DFT results

| crystal | symmetry | theory | volume [Å³/atom] |
|---|---|---|---|
| trigonal ordered Cs0.5K0.5BeVO4 | P-3m1, trigonal | r2SCAN+rVV10 | 14.8 |
| tetragonal Li3WO3F3 | I-4m2, tetragonal | r2SCAN+rVV10 | 10.3 |
| tetragonal KFeHgAs | P4/nmm, tetragonal | r²SCAN | 25.2 |
| tetragonal ordered CsFeAs0.5P0.5 | P4mm, tetragonal | r²SCAN | 34.8 |